DFT results

At the r2SCAN ΔSCF on r2SCAN+rVV10 geometries level, a C atom (bonded to 2 H, O and C) of intact adsorbed EtOH on chlorinated rutile TiO2(110), with 2.6 terminal Cl and 2.6 bridging Cl per nm² (adsorbed at a surface density of 0.87 × 10¹⁴ per cm²) (remark: not checked against measurements) shows a C 1s core-level shift (CLS) vs. gas-phase EtOH C bonded to 2 H, O and C of 0.23 eV, an initial-state part of the C 1s shift (relative to C bonded to 2 H, O and C in gaseous EtOH) of 1.86 eV and a final-state (screening) part of the C 1s shift (relative to C bonded to 2 H, O and C in gaseous EtOH) of -1.63 eV.

At the DD-PBE0 level, the Cl_O defect in amorphous InGaZnO4 with a low mass density of 4.75 g cm⁻³ (at an O site with original bond lengths of 1.95, 2.00 and 2.05 Å (Zn–O) and 2.06 Å (In–O)) (remark: a learned potential made the glass; not checked against measurements; one site in one model; one of its charges may have a lower form; includes a lasting rearrangement of the glass) shows a (1+/1-) charge transition level below the CBM of 0.32 eV.

At the r2SCAN+rVV10 level, single Y atom on free-standing monolayer 1H-MoSe2 with a V_MoSe6 vacancy complex (one Mo and its six Se neighbours missing) (at the lowest-energy site) shows a magnitude of z relative to the sheet midplane of 0.00 Å, a Bader effective charge of Y, positive for electron loss of 1.80 e, a Hirshfeld spin population of Y, N↑ − N↓ of 0.01 μ_B, a M_tot of 1 μ_B and a minimum Y–Mo separation of 3.29 Å.

At the rev-vdW-DF2//r2SCAN+rVV10 level, the reaction Si-H* + In(acac)3 → Si-In(acac)2* + Hacac (ligand exchange on a hydrogen-ended surface) on 2×1-reconstructed Si(100) surface with each dimer atom capped by a single hydrogen atom (1.18 nm² supercell) (remark: not checked against measurements; crowded by its periodic images) shows an activation energy from the adsorbed state of 1.55 eV, a transition state energy ETS referenced to the non-interacting reactants of 0.76 eV, a ΔE‡_rev (adsorbed products → TS) of 1.46 eV and a largest energy rise from any state to any later state along the reaction coordinate, including product desorption of 1.55 eV.

At the r2SCAN+rVV10 on rev-vdW-DF2 geometries level, an ordered monolayer of the silanetriol C6H3F5O3Si (O-H* + R-Si(OH)3 → O-Si(OH)2R* + H2O, R = pentafluorophenyl) on 4H-SiC(0001) surface with 1 ML OH (one per outermost Si atom) (molecular coverage 4.07 nm⁻², 2 per periodic cell) (remark: this kind of calculation missed its lab check; on the hexagonally stacked one of this polytype's two terraces; such changes were mostly too negative; the silanes aren't cross-linked; the uncoated slab has two close forms, which differ in work function) shows a work function shift ΔΦ on coating (vacuum-level step, excluding band bending) of 0.50 eV.

According to r2SCAN+rVV10, a gain peak (mostly the C-H stretch of CH2 bonded to C and three Ru) in the infrared difference spectrum (after less before, reacting groups only, field normal to the surface, 20 cm-1 line width) of the step ZnEt* → Zn* + Et* (earlier: ZnEt2 dissociates at its bond to Et) on clean (0001) surface of ruthenium (cell area 1.0 nm²) (remark: not checked against measurements; the product may have lower forms) has a gain in integrated IR intensity per cell, taken as that of one line of matching height of 1.8 km/mol.

According to DD-r2SCAN, Ta on In's site in zinc-blende InP [F-43m] (in its lowest form at each charge) has an elastic dipole P at charge 0, with Pij = P δij (positive for expansion of the host) of -1.9 eV.

At the PBEsol on r2SCAN geometries level, molybdenum-site scandium in orthorhombic molybdenum hemicarbide [Pbcn, No. 60] (rich limits from the elemental reference phases or the onset of spontaneous vacancy formation, neglecting secondary compound phases) (remark: not checked against measurements) shows a solution energy of Sc under Mo-rich conditions, relative to bulk Sc of -0.85 eV and a solution energy of Sc under C-rich conditions, relative to bulk Sc of -1.15 eV.